Calculated properties

At the LDA level, Cu₂AgAu₃ in P4/mmm, no. 123 (remark: doubtful: it relaxed to a cell whose proportions differ from the given one's by over 8%) shows a volume per atom of 15 Å^3/atom.
At the r2SCAN+D3(BJ) level, Na2AgAuF8 in Fmmm (remark: doubtful) shows a me* of 2.23 m_0.
According to GGA-PBEsol, ScO₂ (scandium dioxide) in P1̄, no. 2 (uniaxial strain ∥ [001]: +1%) has a softest optical mode frequency at q = 0 (negative if unstable) of 83.47 cm⁻¹.
At the LDA level, NiTiGe in P6̄2m, no. 189 shows a volume per atom of 13 Å^3/atom.
At the GFN1-xTB (tight binding) level, SiGe₄C in P3m1, no. 156 (external pressure of 4.5 GPa) (remark: without LO-TO splitting) shows a top zone-centre optical mode of 552 cm⁻¹.
According to EAM (force field), Ag₈AuCu₃ in C2/m, no. 12 has a Voigt–Reuss–Hill shear modulus of 36.86 GPa, a Young's modulus (Voigt–Reuss–Hill average) of 100.2 GPa, an ω_max(Γ) of the simulation cell of 190.3 cm⁻¹, an isotropic Poisson ratio (VRH) of 0.358, a polycrystalline P-wave velocity of 3.924 km s⁻¹ and an isotropic aggregate VS of 1.843 km s⁻¹.
According to LDA, IrFeSrSe₆ in P312, no. 149 has an average DOS within approximately ±0.2 eV of the Fermi level of 0.484 states/eV per atom, a spin polarization ratio near the Fermi energy of -19.67 % and a max. atomic spin moment ms of 0.391 μ_B.
At the SG4 level, Mg₃BeS₂Se₂ in R3m, no. 160 shows a mean electronic dielectric constant ε∞ of 4.809, a mean long-wavelength refractive index of 2.193 and a birefringence (ne − no) of -0.034.
At the HSE03 level, ZnK₃F₆ in P1̄, no. 2 ((001) in-plane biaxial strain of -3%) shows a volume per atom of 16 Å^3/atom.
At the GGA-PBEsol level, GaZnSrGe₂ in I4̄m2, no. 119 shows an average DOS within approximately ±0.2 eV of the Fermi level of 0.299 states/eV per atom, a Voigt–Reuss–Hill shear modulus of 13.58 GPa, a Young's modulus (Voigt–Reuss–Hill average) of 37.79 GPa, a C11 of 66.03 GPa, a C12 of 61.02 GPa and a C13 of 49.49 GPa.
At the GGA-PBEsol level, ordered In₀.₅Al₀.₂₅Ga₀.₂₅Te₀.₅Se₀.₅ in P1, no. 1 shows an isotropic aggregate VS of 1.667 km s⁻¹ and an elastic Debye temperature θD of 182.0 K.
According to HSE06, ScHfIrAg in F-43m has a calculated E_gap of 0.0 eV.
At the MS1 level, NbZr₄ScSi₄ in P4/m, no. 83 shows an average DOS within approximately ±0.2 eV of the Fermi level of 0.725 states/eV per atom.
At the TASK level, ordered HfSn₀.₅Ge₀.₅O₄ in I4̄m2, no. 119 shows a hole eff. mass (directional harmonic avg.) of 1.569 m_0.
At the PET-OMat-S (machine-learned potential) level, AuPdCa₂ in Fm3̄m, no. 225 ((110) in-plane biaxial strain of -1%) shows a softest optical mode frequency at q = 0 (negative if unstable) of 47.18 cm⁻¹.
At the HSE06 level, Ag₂CaSiS₃Se in P1, no. 1 shows a softest optical mode frequency at q = 0 (negative if unstable) of 36.25 cm⁻¹.
At the PET-OMat-S (machine-learned potential) level, Al₆Ga₂Ni in P6̄2m, no. 189 shows a C44 of 29.90 GPa, an isotropic Poisson ratio (VRH) of 0.315, a polycrystalline P-wave velocity of 5.376 km s⁻¹, an isotropic aggregate VS of 2.795 km s⁻¹ and an elastic Debye temperature θD of 368.4 K.
At the GGA-PBEsol level, PbSnLi₂Se₃ in Cm, no. 8 (remark: doubtful: the gap is so narrow that the bands may be crossed or inverted) shows a calculated E_gap of 0.1 eV.
According to r2SCAN+rVV10, RhAsSe in P2₁3, no. 198 (external pressure of 10 GPa) has a calculated E_gap of 1.2 eV.
At the TPSS level, AlB4N5 in I-4m2 (-2.25% biaxial strain in the (001) plane) shows a volume per atom of 7 Å^3/atom.
At the LDA level, RhNaK₂I₄Br₂ in C2/m, no. 12 shows a ΔEf of -1.3 eV/atom.
At the GGA-PBEsol level, La₂SeSHF in P3m1, no. 156 (m/n superlattice, m = 1, n = 1) shows an isotropic aggregate VS of 2.902 km s⁻¹ and an elastic Debye temperature θD of 360.1 K.
According to MACE-MPA-0 (machine-learned potential), GaCd₂NaO₄ in I4̄2m, no. 121 has a C44 of 42.51 GPa, an isotropic Poisson ratio (VRH) of 0.360, a polycrystalline P-wave velocity of 4.597 km s⁻¹, an isotropic aggregate VS of 2.152 km s⁻¹ and an elastic Debye temperature θD of 290.7 K.
At the GGA-PBEsol level, Sn4S7Te in R3m shows a bulk modulus K of 39 GPa.